Crystal & Space group & System & Method & Result \\
\hline
Sn$_{6}$SiGe$_{3}$ & Imm2, #44 & at 0.5 GPa & DFT (r2SCAN) & d$_{max}$ from Si to its first coordination shell 2.622 Å; relative volume change -0.946 % \\
IrSiP & Pmn2$_{1}$, #31 & -0.75% biaxial strain in the (010) plane & DFT (r2SCAN) & d$_{max}$ from Si to its first coordination shell 2.456 Å; out-of-plane strain ε$_{⊥}$ for the (010) orientation 0.503 % \\
alpha-SrSiO$_{3}$ & - & -1% biaxial strain in the (010) plane & DFT (r2SCAN) & d$_{max}$ from Si to its first coordination shell 1.672 Å; out-of-plane strain ε$_{⊥}$ for the (010) orientation 0.983 % \\
Zn$_{4}$Sr$_{3}$Si$_{2}$ & C2/m, #12 & at 6 GPa & DFT (r2SCAN) & d$_{max}$ from Si to its first coordination shell 2.455 Å; relative volume change -10.13 % \\
PtTi$_{3}$Si$_{4}$ & Pm, #6 & +0.75% uniaxial strain along [001] & DFT (r2SCAN) & d$_{max}$ from Si to its first coordination shell 2.878 Å; strain averaged over the two transverse directions -0.228 % \\
Co3GeSi & Cmcm & -2.4% biaxial strain in the (001) plane & DFT (PBEsol) & d$_{max}$ from Si to its first coordination shell 2.388 Å; out-of-plane strain ε$_{⊥}$ for the (001) orientation 2.103 % \\
Co$_{4}$Zr$_{3}$Si$_{4}$ & Immm, #71 & - & DFT (r2SCAN) & d$_{max}$ from Si to its first coordination shell 2.785 Å \\
Ti3Ni4Ge2Si2 & Immm & +2% biaxial strain in the (001) plane & DFT (r2SCAN) & d$_{max}$ from Si to its first coordination shell 2.324 Å; out-of-plane strain ε$_{⊥}$ for the (001) orientation -1.077 % \\
MgNa$_{4}$Si$_{2}$Se$_{6}$ & C2, #5 & -3% uniaxial strain along [100] & hybrid DFT (HSE06) & d$_{max}$ from Si to its first coordination shell 2.298 Å; strain averaged over the two transverse directions 0.747 % \\
Co1 Ni1 Pt1 Si3 & Pmm2 & uniaxial strain ε = -2.4% along [100] & DFT (r2SCAN) & d$_{max}$ from Si to its first coordination shell 3.136 Å; strain averaged over the two transverse directions 1.186 % \\
NiPtZr$_{2}$Si$_{4}$ & Cmc2$_{1}$, #36 & - & DFT (r2SCAN) & d$_{max}$ from Si to its first coordination shell 3.026 Å \\
Ba$_{2}$SiO$_{4}$ & P2$_{1}$/m, #11 & -1.2% biaxial strain in the (100) plane & hybrid DFT (HSE06) & d$_{max}$ from Si to its first coordination shell 1.639 Å; out-of-plane strain ε$_{⊥}$ for the (100) orientation 1.122 % \\
PdSiSe$_{3}$ & C2/m, #12 & -1% uniaxial strain along [100] & r2SCAN+rVV10 & d$_{max}$ from Si to its first coordination shell 2.305 Å \\
CoZrSi & Pnma, #62 & +2.4% biaxial strain in the (010) plane & DFT (r2SCAN) & d$_{max}$ from Si to its first coordination shell 2.809 Å; out-of-plane strain ε$_{⊥}$ for the (010) orientation -1.935 % \\
MgSiO3 & P21/c & +2% biaxial strain in the (100) plane & DFT (r2SCAN) & d$_{max}$ from Si to its first coordination shell 1.675 Å; out-of-plane strain ε$_{⊥}$ for the (100) orientation -0.943 % \\